Computed values

Q: What does r²SCAN-D4//ωB97X-D3(BJ) give for F-atom loss on electron ionization of gaseous C2F6 (products: C2F5⁺ + F + 2 e⁻) (parent molecule: hexafluoroethane)?
A: The thermochemical threshold energy at 0 K is 14.51 eV.

Q: What does CCSD(T)//ωB97X-D3(BJ) give for the gas-phase dissociative ionization e⁻ + InMe2(OH) → InMe(OH) + CH3⁺ + 2 e⁻ (remark: not checked against measurements)?
A: The thermochemical threshold energy at 0 K is 12.45 eV.

Task: estimate the PBE0-D3(BJ)//ωB97X-D3(BJ) result for the gas-phase ion-pair formation e⁻ + Hf(NMe2)2(OEt) → Hf(NMe2)(OEt)⁺ + NMe2⁻ + e⁻ (remark: not checked against measurements).
Answer: thermochemical threshold energy at 0 K 9.04 eV

Task: estimate the ωB97M-V//ωB97X-D3(BJ) result for gas-phase WCl3⁺ production via e⁻ + WCl3(OH) → WCl3⁺ + OH + 2e⁻ (remark: not checked against measurements; a ground state's spin is unsure).
Answer: thermochemical threshold energy at 0 K 12.47 eV

Task: estimate the ωB97M-V//ωB97X-D3(BJ) result for the gas-phase dissociative electron attachment e⁻ + Cu(NEt2) → Cu⁻ + NEt2 (remark: not checked against measurements).
Answer: thermochemical threshold energy at 0 K 0.88 eV

Task: estimate the ωB97M-V//ωB97X-D3(BJ) result for the gas-phase dissociative ionization e⁻ + AsOI2 → AsI2⁺ + O + 2 e⁻ (remark: not checked against measurements).
Answer: thermochemical threshold energy at 0 K 11.48 eV

Task: estimate the ωB97M-V//ωB97X-D3(BJ) result for gas-phase negative ion formation via e⁻ + IrS3 → IrS2⁻ + S (remark: not checked against measurements; spin-contaminated).
Answer: thermochemical threshold energy at 0 K 0.48 eV

Task: estimate the r²SCAN-D4//ωB97X-D3(BJ) result for N-atom loss on electron ionization of gaseous ClCN (products: CCl⁺ + N + 2 e⁻) (parent molecule: cyanogen chloride).
Answer: thermochemical threshold energy at 0 K 16.82 eV

Q: What does r²SCAN-D4//ωB97X-D3(BJ) give for F-atom loss on electron ionization of gaseous BOF (products: BO⁺ + F + 2 e⁻) (remark: not checked against measurements)?
A: The thermochemical threshold energy at 0 K is 20.04 eV.

Task: estimate the B2GP-PLYP-D3(BJ)//ωB97X-D3(BJ) result for the gas-phase ion-pair formation e⁻ + LaOBr → LaO⁺ + Br⁻ + e⁻ (remark: not checked against measurements).
Answer: thermochemical threshold energy at 0 K 6.42 eV

Q: What does B2GP-PLYP-D3(BJ)//ωB97X-D3(BJ) give for the gas-phase dissociative electron attachment e⁻ + i-C3F7OCH3 → (CF3)2CFOCH2 + H⁻ (parent molecule: heptafluoroisopropyl methyl ether) (remark: not checked against measurements)?
A: The thermochemical threshold energy at 0 K is 3.65 eV.

Task: estimate the ωB97M-V//ωB97X-D3(BJ) result for the fragmentation of an isolated Ga(OH)3 molecule into Ga(OH)2⁻ and OH upon electron attachment (remark: not checked against measurements).
Answer: thermochemical threshold energy at 0 K 2.20 eV